Sc2Zr5S13 (P-1) by r2SCAN+rVV10 -> shear modulus 26 GPa, Young's modulus 63 GPa
RbCuGaAlS4 (C2/c) by r²SCAN -> shear modulus 23 GPa, Young's modulus 59 GPa
Mn<sub>5</sub>Co<sub>3</sub>B<sub>32</sub> (P2/m, No. 10) by r²SCAN -> shear modulus 220 GPa, Young's modulus 521 GPa
BaMgCu (P4/nmm, No. 129) by r²SCAN -> shear modulus 8 GPa, Young's modulus 21 GPa
Sc7Ti3B12N3Cl (P3m1) by r²SCAN -> shear modulus 180 GPa, Young's modulus 412 GPa
CsNb<sub>3</sub>Sn<sub>5</sub> (P6/mmm, No. 191) by r²SCAN -> shear modulus 21 GPa, Young's modulus 50 GPa
ReOsPt<sub>2</sub>Ag<sub>2</sub> (P2/m, No. 10) by r²SCAN -> shear modulus 78 GPa, Young's modulus 210 GPa
NiMnF<sub>8</sub> (Imm2, No. 44) by r2SCAN+rVV10 -> shear modulus 23 GPa, Young's modulus 60 GPa
Ni<sub>8</sub>Zn<sub>3</sub>GeSi<sub>12</sub> (I-4m2, No. 119) by r²SCAN -> shear modulus 58 GPa, Young's modulus 156 GPa
Zr<sub>4</sub>CuAl<sub>7</sub> (P2/m, No. 10) by r²SCAN -> shear modulus 103 GPa, Young's modulus 243 GPa
Cs<sub>4</sub>NaSnWO<sub>3</sub>F<sub>9</sub> (P2<sub>1</sub>/m, No. 11) by r²SCAN -> shear modulus 13 GPa, Young's modulus 33 GPa
B20 RhSi (P2<sub>1</sub>3, No. 198) by r²SCAN -> shear modulus 95 GPa, Young's modulus 253 GPa
La2AgPO2 (P63/mmc) by r²SCAN -> shear modulus 49 GPa, Young's modulus 128 GPa
cubic AlP by r2SCAN+rVV10 -> shear modulus 51 GPa, Young's modulus 129 GPa
In31MoO32 (P4mm) by r²SCAN -> shear modulus 27 GPa, Young's modulus 74 GPa
TiV<sub>2</sub>O<sub>4</sub> (Cmmm, No. 65) by r²SCAN -> shear modulus 83 GPa, Young's modulus 206 GPa